First-principles data

* AlN(10-10) with 1 ML of NH2 on Al and 1 ML of H on N (1 ML = one per top-layer atom of that element), Al atom (in CH5AlN; bonded to N and C, and to 2 N of the surface) of the adsorbed product of the step N-AlMe2* + NH3 → N-AlMe(NH2)* + CH4 (earlier: AlMe3 monomer binds at N-H and loses Me as CH4), coverage 1.08 × 10¹⁴ cm⁻²: r²SCAN+rVV10 (remark: the product may have lower forms) r(Al-N) 1.84 Å, r(Al-C) 1.99 Å, smallest r(Al–N) to a substrate atom 1.93 Å, largest Al(adsorbate)–N(surface) bond distance 1.94 Å, z − z(top heavy atom of the adsorbate-free surface) 0.1 Å
* Ni(iPr-amd)2 adsorbed on Ni-terminated δ-Ni2Si(100) (axes b < a < c), iPr-amd: N,N'-diisopropylacetamidinate: optB88-vdW//rev-vdW-DF2 (remark: the same calculation in rev-vdW-DF2 missed its lab check) E_ads (negative if bound) -3.41 eV, formation energy relative to Ni(s), CH4(g), NH3(g) and H2(g) 11.26 eV